{"compound": "O_i near the a-Al2O3/a-InGaZnO4 interface", "system": "5.0 Å into the amorphous Al2O3 from interface 2, bonded to 1 O at charge +2, bonded to 3 Al at charge -2", "method": "TASK", "remark": "one site in one model; its depth differs with its charge; the same calculation in HSE06 missed its lab check", "thermodynamic transition level ε(0/-2) relative to the valence band maximum of amorphous InGaZnO4 [eV]": 1.01}
{"compound": "C_O with an additional H near the a-SiO2/a-InGaZnO4 interface, model 2", "system": "1.9 Å into the amorphous InGaZnO4 from interface 1", "method": "r2SCAN meta-GGA", "remark": "one site in one model; one charge is only metastable; the glass itself may hold the carrier; its depth differs with its charge; the same calculation in HSE06 missed its lab check", "thermodynamic transition level ε(+1/0) relative to the valence band maximum of amorphous InGaZnO4 [eV]": 1.87}
{"compound": "defect complex of W_Ga and F near the interface of amorphous HfO2 on amorphous InGaZnO4", "system": "1.4 Å into the amorphous InGaZnO4 from interface 1", "method": "HISS", "remark": "one site in one model; the glass itself may hold the carrier; includes a wider rearrangement of the stack; not checked against measurements", "thermodynamic transition level ε(+2/+1) relative to the valence band maximum of amorphous InGaZnO4 [eV]": 3.51}